Computed values

crystal	symmetry	system	functional	remark	result
gas-phase dissociative electron attachment e⁻ + MoO(acac) → Mo(acac) + O⁻	-	acac: acetylacetonato	PBE0-D3(BJ)//ωB97X-D3(BJ)	not checked against measurements; a ground state's spin is unsure	thermodynamic threshold energy at 0 K 5.65 eV
a-Si3N4 with 4.3 NH2/nm² and 4.3 NH/nm²	-	reaction Mo(CO)6 → MoC6O6(NH2)* (in which the surface's Si-N bond parts, with what it took from the surface in brackets) at a full inhibitor layer of 2,2,6,6-tetramethyl-3,5-heptanedione (enol) (bound by Hthd + NH2* → C11H19O2* + NH3; 1.7 per nm²), 1.16 nm² cell, gas at 10 Pa	transition-state theory on HSE06-D3(BJ)//r2SCAN+rVV10	not checked against measurements; from a constrained structure, not a true saddle; its edge-sharing tetrahedra may be unusually reactive; one patch of a glass that a learned potential made; the final products' energy is unknown; the slab has a lower form; with estimated vibrations	base-10 logarithm of the per-site net rate in s⁻¹ at 150 °C, assuming no competing reactions -51.4; base-10 logarithm of the per-site net rate in s⁻¹ at 250 °C, assuming no competing reactions -41.7; base-10 logarithm of the per-site net rate in s⁻¹ at 350 °C, assuming no competing reactions -35.0
alpha-quartz silicon dioxide	-	B interstitial, in its lowest form at each charge	DFT (r2SCAN)	not checked against measurements	relaxation volume for q = +1, EF at the VBM 19.1 Å3; relaxation volume for q = +1, EF at the CBM 34.0 Å3; strain derivative of the defect formation energy, dE_f/dε, for biaxial tension in the (001) plane, q = +1, EF at the VBM -49 meV/%; lowest slope of formation energy vs. tensile strain among defect orientations, uniaxial stress along [100], charge +1, Fermi level at the valence band maximum -120 meV/%; max ∂E_form/∂ε for [100] uniaxial stress, tension positive, maximum taken over orientations, charge state q = +1, εF = VBM 36 meV/%
anatase TiO2 with 2 Sc for Ti and 2 Sb for Ti in 8 formula units	-	lowest arrangement found, stress-free, space group P2221	r2SCAN+rVV10	not checked against measurements	mean distance between scandium and its coordinating neighbours 2.081 Å; minimum bond length around Sc 2.041 Å; ECoN(Sc) 5.9; largest scandium shift from the ideal position 0.04 Å; mean distance between titanium and its coordinating neighbours 1.951 Å; minimum bond length around Ti 1.882 Å
gas-phase reaction InMe2(vinyl) → InMe2 + vinyl	-	-	a collision-limit estimate on ωB97M(2)//PBE0-D3(BJ)	not checked against measurements	upper limit of log10 k∞ (k∞ in s⁻¹) at 200 °C -14.9; upper limit of log10 k∞ (k∞ in s⁻¹) at 300 °C -9.0; upper limit of log10 k∞ (k∞ in s⁻¹) at 400 °C -4.9
amorphous indium gallium zinc oxide with an atomic ratio of In:Ga:Zn = 3:1:2	-	In atom (bonded to 6 O; 3.66 Å from the defect) at an O vacancy holding one H (charge +1; as H on metal; the missing O was bonded to 1 In, 1 Ga and 2 Zn; nearest metals Zn at 2.0 Å, Zn at 2.0 Å, In at 2.5 Å, Ga at 2.9 Å and Ga at 3.2 Å)	DFT (r2SCAN)	not checked against measurements; a learned potential made the glass; without the cell's charged background, about 0.2 eV higher per unit of positive charge; with the core hole its sign may differ	initial-state In 1s core-level shift (CLS) from the mean In binding energy in the defect-free film 0.05 eV; initial-state In 1s core-level binding energy shift relative to the same atom in the defect-free structure 0.04 eV
adsorbed N atom on the Ir(100) surface	-	1.7 N atoms/nm², most stable site	rev-vdW-DF2	the real surface reconstructs, unlike this one	Δz of N from the topmost clean-surface atoms (positive outward) 0.93 Å; N–Ir nearest-neighbour distance 2.10 Å; net Bader charge of N -0.77 e
TiN	Fm-3m	under a constant hydrostatic pressure of 4 GPa, in tension along [111], other stresses relaxed, stress and strain counted from the hydrostatic state	DFT (r2SCAN)	past the first instability in r2SCAN	volumetric strain at a tensile strain of 17.5% 10.3 %; volumetric strain at a tensile strain of 20% 12.1 %; volumetric strain at a tensile strain of 22.5% 13.9 %; volumetric strain at a tensile strain of 25% 15.8 %; volumetric strain at a tensile strain of 27.5% 17.7 %; volumetric strain at a tensile strain of 30% 19.8 %
BCl3 adsorbed on hydroxylated monoclinic HfO2(-111), with 2.3 terminal OH, 2.3 bridging OH and 2.3 H2O per nm²	-	coverage 0.76 per nm², intact	r2SCAN+rVV10	partly dissociated, with a bond stretched by over 18%; a bond of the surface opens	Q_Bader(adsorbate), net 0.04 e; adsorption-induced vacuum level shift 0.45 eV
wurtzite GaN doped with 16.7% B on the cation sites	-	stress-free, one quasi-random Ga40B8N48 cell	r2SCAN+rVV10	-	average Born effective charge of Ga perpendicular to the c axis 2.61 e; mean Z*zz of Ga (z ∥ c) 2.77 e; average Born effective charge of B perpendicular to the c axis 2.40 e; mean Z*zz of B (z ∥ c) 2.42 e; average Born effective charge of N perpendicular to the c axis -2.58 e; mean Z*zz of N (z ∥ c) -2.71 e
an isolated pair of neutral Cd and La atoms	-	lowest electronic state found, relative to the separate atoms	scalar-relativistic CCSD(T)	not checked against measurements	interaction potential at an internuclear distance of 0.45 Å 4894.8 eV; interaction potential at an internuclear distance of 0.5 Å 3602.6 eV; interaction potential at an internuclear distance of 0.6 Å 2000.1 eV; interaction potential at an internuclear distance of 0.7 Å 1175.5 eV; interaction potential at an internuclear distance of 0.8 Å 736.7 eV; interaction potential at an internuclear distance of 0.9 Å 462.3 eV
isolated Ru atom on suspended defect-free single-layer 2H-WSe2, strained 2% biaxially in tension	-	-	r2SCAN+rVV10	not checked against measurements	penetration barrier through the sheet from the most stable site 0.83 eV
Al(N(CH3)2)3I adsorbed on the Al-terminated γ-TiAl(110) surface	-	-	r2SCAN+rVV10//rev-vdW-DF2	the same calculation in rev-vdW-DF2 missed its lab check; the slab's lower magnetic state isn't used	ΔEf (vs. Al(s), CH4(g), NH3(g), HI(g), H2(g)) 1.46 eV
4H-carborundum	P63mc	Rh interstitial, net spin 0 μB at charge +3 and 1 μB at charge +2	HISS	such values missed their lab check	photon energy of vertical emission on electron capture at charge +3, if radiative 2.45 eV; E_abs for electron photoemission to the conduction band from q = +2 (vertical) 3.40 eV; Eem^vert (h⁺ capture, initial q = +2) 0.28 eV; E_abs for hole photoemission to the valence band from q = +3 (vertical) 1.23 eV
PCl3 on the 2×1 reconstructed Si(100) surface terminated by one Cl per dimer atom	-	coverage 0.85 per nm², intact	rev-vdW-DF2//r2SCAN+rVV10	not checked against measurements	Ead (negative values indicate attraction to the surface) -0.27 eV
defect complex of an oxygen vacancy and an added fluorine atom near the a-HfO2/a-InGa3Zn2O8 heterointerface	-	2.0 Å into the amorphous HfO2 from interface 1	hybrid DFT (HSE06)	one site in one model; includes a wider rearrangement of the stack; a lower structure may be missing; not checked against measurements	energy gain on capture of a free F atom (positive if bound), Fermi level at the a-InGa3Zn2O8 valence band maximum 1.18 eV; energy released on binding a free F atom, with the Fermi level at mid-gap of amorphous InGa3Zn2O8 2.61 eV; binding energy Eb referenced to an isolated F atom, positive for a bound state, for the Fermi level at the conduction band minimum of amorphous InGa3Zn2O8 4.04 eV
amorphous indium gallium zinc oxide with an atomic ratio of In:Ga:Zn = 2:1:2	-	O atom (neighbours Ga at 1.87 Å (which has 5 O), Zn at 1.97 Å (4 O), In at 2.23 Å (5 O), In at 2.31 Å (6 O); 2.96 Å from the defect) at an O vacancy (charge 0; the missing O was bonded to 2 In and 2 Zn; nearest metals Zn at 1.6 Å, Zn at 1.7 Å, In at 1.9 Å, In at 2.6 Å and Ga at 3.4 Å)	DFT (r2SCAN)	such values missed their lab check; a learned potential made the glass	¹⁷O C_Q -1.72 MHz; quadrupole asymmetry parameter η 0.78
gas-phase abstraction reaction of HfI4 with SiH3 to give HfI3 and SiH3I	-	-	PBE0-D3(BJ)//ωB97X-D3(BJ)	the same calculation in ωB97M-V missed its lab check on transition metals' reaction enthalpies; strong spin-orbit coupling is left out	298 K reaction enthalpy 43.8 kJ mol⁻¹
amorphous In-Ga-Zn oxide (In:Ga:Zn = 1:2:1)	-	O atom (bonded to 3 Ga; 3.35 Å from the defect) at an O vacancy (charge 0; the missing O was bonded to 2 Ga and 1 Zn; nearest metals Ga at 1.5 Å, Ga at 1.6 Å, Zn at 2.1 Å, Zn at 3.4 Å and Ga at 3.5 Å)	DFT (r2SCAN)	not checked against measurements; a learned potential made the glass; with the core hole its sign may differ	initial-state O 1s core-level shift (CLS) from the mean O binding energy in the defect-free film 0.23 eV; initial-state O 1s core-level binding energy shift relative to the same atom in the defect-free structure 0.00 eV
non-crystalline Si4O5N2	-	reaction Si-N + NH3 → Si-NH2 + H-N of one molecule with one Si-N bond, at one 1.84 Å bond picked for a low transition state and for a low product, with the attacked Si bonded to 3 O and 1 N, and the leaving N to 3 Si at angles of 110° and 142° to the bond	rev-vdW-DF2 on r2SCAN+rVV10 geometries	the same calculation in r2SCAN+rVV10 missed its lab check on reaction energies; a learned potential made the glass; the molecule falls apart with no barrier	net reaction energy E_rxn (reference: molecule in vacuum and empty glass matrix, negative values favorable) -1.43 eV
the gas-phase reaction P(iBu)Cl2 → PCl2 + iBu	-	-	a collision-limit estimate on PBE0-D3(BJ)	not checked against measurements	upper limit of log10 k∞ (k∞ in s⁻¹) at 200 °C -10.7; upper limit of log10 k∞ (k∞ in s⁻¹) at 300 °C -5.3; upper limit of log10 k∞ (k∞ in s⁻¹) at 400 °C -1.5
amorphous indium gallium zinc oxide with an atomic ratio of In:Ga:Zn = 1:3:2	-	O atom (bonded to 2 Ga and 2 Zn at 1.82 to 2.41 Å), defect-free, quenched sample 2	r2SCAN with semicore states	such values missed their lab check; a learned potential made the glass	¹⁷O C_Q -3.94 MHz
polar orthorhombic (Pca21) ZrO2 with Sc on 6.25% of the cation sites and compensating vacancies on 1.56% of the O sites	-	(111) film at -3% biaxial strain, one quasi-random Zr30Sc2O63 cell, single domain, axis 1 the long one and 3 along the polarization as counted from fluorite	DFT (LDA)	not checked against measurements	stress-form piezoelectric constant (e33) -2.89 C m⁻²; stress-form piezoelectric constant (e31) -0.11 C m⁻²; stress-form piezoelectric constant (e32) -2.19 C m⁻²; stress-form piezoelectric constant (e15) 0.05 C m⁻²; stress-form piezoelectric constant (e24) 0.89 C m⁻²
bare W(110) slab	-	reaction [CH2O]* + HfCp2Me2 → Me* + [CH2O]Hf(C5H5)2Me* (HfCp2Me2 = bis(cyclopentadienyl)dimethylhafnium) at a full inhibitor layer of trimethoxy(propyl)silane (bound by Si(nPr)(OMe)3 → SiC5H13O2* + CH2O* + ½ H2; 2.0 per nm²), 1.48 nm² cell	optB88-vdW//r2SCAN+rVV10	not checked against measurements; an unconfirmed saddle	TS energy relative to separated reactants 0.78 eV; Ea from the adsorbed state 1.80 eV
aqueous cleavage of the B-N bond of B(NH2)(OH)-NHB(NH2)2 (a cluster model of boron nitride) by OH⁻	-	3 further explicit waters, etchant at 1 mol/L, associative path	LC-ωPBE-D3(BJ)/SMD//B3LYP-D4	this method missed its lab check	ΔG(separated reactants → product complex) at 25 °C -7.8 kJ mol⁻¹
low-density a-InGaZnO4 (ρ = 4.75 g/cm³)	-	Ga atom (bonded to 4 O; 3.72 Å from the defect) at interstitial H (charge -1; as a hydroxyl; nearest metals In at 2.7 Å, In at 2.8 Å, In at 2.8 Å, Ga at 2.8 Å and Ga at 2.9 Å)	LAK on r2SCAN geometries	such values missed their lab check; a learned potential made the glass; it may ionize in a larger cell; metals trap two of the electrons, and in HSE06 such forms are almost never as stable as charge +1; includes a lasting rearrangement of the glass	⁷¹Ga QCC (C_Q) 15.8 MHz
homogeneous gas-phase silylation step Al(CH3)2Cl + SiH2Cl2 → Al(SiHCl2)(CH3)Cl + CH4	-	-	ωB97X-D3(BJ)	-	reaction entropy ΔSr (298 K, 1 bar) -13.1 J/(mol K); ZPE correction to ΔH_rxn 4.5 kJ mol⁻¹
cubic LaAl2	Fd-3m	N interstitial	LAK + defect scattering theory	not checked against measurements	Δρ0/c in the dilute limit 33.9 μΩ cm per at.%
gas-phase dissociation Ge(dmamp) → Ge + dmamp	-	dmamp: 1-dimethylamino-2-methyl-2-propoxo	B2GP-PLYP-D3(BJ)//ωB97X-D3(BJ)	not checked against measurements; an atom's spin-orbit lowering may be too small	bond dissociation energy (BDE) at 0 K 4.50 eV
gas-phase reaction GaMe2(OH) → GaMe2 + OH	-	-	r2SCAN-D4//PBE0-D3(BJ)	not checked against measurements	bond dissociation enthalpy (BDE) at 298 K 443.2 kJ mol⁻¹
reaction AlClI(g) + e⁻ → AlCl⁺(g) + I(g) + 2e⁻	-	-	PBE0-D3(BJ)//ωB97X-D3(BJ)	not checked against measurements	thermodynamic threshold energy at 0 K 10.89 eV
gas-phase dissociative ionization e⁻ + Rh(MeCp)(C2H4) → Rh(MeCp) + C2H4⁺ + 2 e⁻	-	-	B2GP-PLYP-D3(BJ)//ωB97X-D3(BJ)	not checked against measurements	thermodynamic threshold energy at 0 K 12.55 eV